tetragonal Cd$_{2}$SSe (I4$_{1}$/amd, #141), (110)-oriented surface, 5.9-Å-thick slab / PET-OMat-S (machine-learned potential) / surface energy per unit area: 0.58 J/m²
monoclinic Cd$_{3}$ZnS$_{3}$Te (Cm, #8), (010)-oriented surface, 10.3-Å-thick slab / HSE06 / theoretical bandgap: 2.46 eV
hexagonal titanium (P6/mmm, #191), Pt on a lattice site (14-fold site), substituted fraction x = 1/36 / MACE-MPA-0 (machine-learned potential) / substitutional energy: -1.58 eV
monoclinic Ba$_{3}$Ag$_{2}$Sn$_{2}$ (C2/m, #12), (001)-oriented surface, 7.8-Å-thick slab / r²SCAN+SOC / theoretical bandgap: 0.00 eV
rhombohedral BaSrPtGe (R3m, #160), (11$\bar{2}$0)-oriented surface, 4.4-Å-thick slab / LDA (remark: doubtful) / average DOS within approximately ±0.2 eV of the Fermi level: 1.074 states/eV per atom
monoclinic antimony sulfoiodide (C2/m, #12), neutral Sb interstitial, 36-atom cell, chemical potentials of the pure elements / HSE06+D3(BJ) (remark: doubtful: it includes the strain energy of another functional's geometry) / formation energy: 2.20 eV
monoclinic Ga$_{2}$Se$_{3}$S$_{2}$ (Cm, #8) / r2SCAN (remark: doubtful: the cell and its end members may not have kept one structure) / E$_{mix}$ (ref. Ga$_{2}$Se$_{5}$ and Ga$_{2}$S$_{5}$, both I4/m): -35.19 meV per atom
tetragonal Ni$_{2}$PdAu$_{3}$Zn$_{6}$ (I4mm, #107) / PBEsol / average DOS within approximately ±0.4 eV of the Fermi level: 0.366 states/eV per atom / ω$_{max}$(Γ) of the simulation cell: 235.1 cm^-1 / E$_{mix}$ (ref. NiAu$_{2}$Zn$_{3}$ and NiPd$_{2}$Zn$_{3}$, both P4/mmm): 0.501 meV per atom
orthorhombic Zr$_{4}$InBi (Cmmm, #65) / vdW-DF3-opt1 / average DOS within approximately ±0.4 eV of the Fermi level: 0.945 states/eV per atom
monoclinic MnFe$_{3}$CoPd$_{2}$Ni (C2/m, #12) / HSE06 / net spin moment: 2.10 μB/atom
tetragonal InSn$_{2}$Sb (I$\bar{4}$2d, #122), (110)-oriented surface, 9.3-Å-thick slab / HSE06 / theoretical bandgap: 0.00 eV
monoclinic Sn$_{5}$Te$_{6}$ (C2/m, #12), (110)-oriented surface, 18.6-Å-thick slab / HSE06 / theoretical bandgap: 0.00 eV
hexagonal CaMg$_{14}$Zr (P$\bar{6}$m2, #187), neutral antisite Zr on the Mg sublattice (next to 10 Mg and 2 Zr), periodic cell with 32 atoms / PBEsol / average DOS within approximately ±0.4 eV of the Fermi level: 0.633 states/eV per atom
monoclinic PdIn (C2/m, #12), neutral missing In atom (next to 5 In and 6 Pd), periodic cell with 30 atoms / PBEsol / average DOS within approximately ±0.4 eV of the Fermi level: 0.397 states/eV per atom
hexagonal TiCu$_{2}$Al (P6$_{3}$/mmc, #194), Mn substituting for Cu, substituted fraction x = 1/16 / HSE06 / substitutional energy: 1.71 eV
Cr3Si-type Mo$_{3}$Sn, Ti substituting for Sn, substituted fraction x = 1/8 / MACE-MPA-0 (machine-learned potential) / substitutional energy: -0.53 eV
B2 NiMn (Pm$\bar{3}$m, #221), Pd substituting for Ni, substituted fraction x = 1/16 / PBEsol / average DOS within approximately ±0.4 eV of the Fermi level: 0.788 states/eV per atom / spin polarisation in the vicinity of the Fermi level: -41.38 % / total magnetization of the cell: 68.91 Bohr magnetons / largest on-site spin moment: 3.451 Bohr magnetons
ilmenite-type MgGeO3 (R-3), (10-11) surface, 4.1 Å film / TASK / ionization potential (IP): 5.31 eV
trigonal In$_{2}$PSb (P3m1, #156), neutral missing P atom (site 1 of 3), 36-atom cell, chemical potentials of the pure elements / PBEsol+D3(BJ) (remark: doubtful: it includes the strain energy of another functional's geometry) / formation energy: 1.86 eV
tetragonal ZrRhAg$_{2}$ (I4/mmm, #139), (100)-oriented surface, 3.8-Å-thick slab / r2SCAN / mean nearest-neighbour distance: 2.644 angstrom / film thickness measured between the outermost atomic centers: 2.031 angstrom / shortest interatomic distance: 2.483 angstrom
Au2Cu, (001) film, about 11 Å thick, with Pd for the outermost Au / LDA / average DOS within approximately ±0.2 eV of the Fermi level: 0.511 states/eV per atom
hexagonal SrCuAs (P$\bar{6}$m2, #187), (11$\bar{2}$0)-oriented surface, 8.3-Å-thick slab / PET-OMat-S (machine-learned potential) / surface energy per unit area: 0.81 J/m²
ZrTaC, (110)-oriented film, thickness t ≈ 9 Å (ordered-cell indices), Ge substitution at the outermost C sites / r2SCAN / work function Φ: 3.87 eV
trigonal barium metatantalate (P$\bar{3}$1m, #162), (11$\bar{2}$0)-oriented surface, 10.7-Å-thick slab / r2SCAN / mean nearest-neighbour distance: 2.006 angstrom / film thickness measured between the outermost atomic centers: 10.15 angstrom / shortest interatomic distance: 1.797 angstrom
orthorhombic Nb$_{5}$Ru (Cmmm, #65) / LDA / average DOS within approximately ±0.4 eV of the Fermi level: 0.843 states/eV per atom
tetragonal PdAg$_{2}$ (I4/mmm, #139), (001)-oriented surface, 11.8-Å-thick slab / LDA / surface energy per unit area: 1.36 J/m²
monoclinic Si$_{8}$CGe$_{7}$ (Pm, #6), Sn substituting for Si (site 3 of 8), substituted fraction x = 1/16 / HSE06 / average DOS within approximately ±0.4 eV of the Fermi level: 0.046 states/eV per atom
D0c Pt$_{3}$Al, Mo substituting for Al, substituted fraction x = 1/8 / TM / average DOS within approximately ±0.4 eV of the Fermi level: 0.526 states/eV per atom
hexagonal TaNb$_{2}$WS$_{8}$ (P$\bar{6}$m2, #187), P substituting for S (site 3 of 4), substituted fraction x = 1/32 / rVV10 / substitutional energy: 2.05 eV
tetragonal PdNiGe (P4/nmm, #129), Mg substituting for Ni, substituted fraction x = 1/8 / PBEsol / substitutional energy: 1.56 eV
monoclinic AlIn$_{5}$Ga$_{2}$Te$_{2}$Se$_{6}$ (Pm, #6) / r²SCAN+D3(BJ) (remark: doubtful: it includes the strain energy of another functional's geometry) / E$_{f}$: -0.58 eV per atom
cubic SnAu (Pm$\bar{3}$m, #221), (110)-oriented surface, 14.8-Å-thick slab / PET-MAD-S 1.6 (machine-learned potential) / surface energy per unit area: 0.41 J/m²